Relaxed structures from a DFT study of a free-standing 0.43 nm diameter [2-1-10] nanowire of Al3Ir (P63/mmc); 4 atoms per repeat

They can include metastable forms, forms that only their symmetry keeps from distorting, and reference structures, such as a clean host or a free molecule. Many lattices were held, and may come from another functional.

A wire (3 Al and 1 Ir atoms), relaxed in PBEsol:
4
Lattice="4.2693 0 0 0 14.2 0 0 -7.1 12.2976" pbc="T F F"
Al 0 4.295 4.858
Al 0 2.06 6.149
Ir 2.135 3.55 6.149
Al 0 4.295 7.44

A wire (3 Al and 1 Ir atoms, spin-polarized), relaxed in r2SCAN:
4
Lattice="4.2693 0 0 0 14.2 0 0 -7.1 12.2976" pbc="T F F"
Al 0 4.293 4.862
Al 0 2.064 6.149
Ir 2.135 3.55 6.149
Al 0 4.293 7.436
